Calculated properties

r2SCAN predicts that an O atom (bonded to 1 Ga and 3 Zn at 1.87 to 2.03 Å) in amorphous InGaZnO4 (defect-free, quenched sample 8) (remark: such values missed their lab check; a learned potential made the glass) has a ¹⁷O QCC (C_Q) of -2.62 MHz and an electric field gradient asymmetry parameter of 0.53.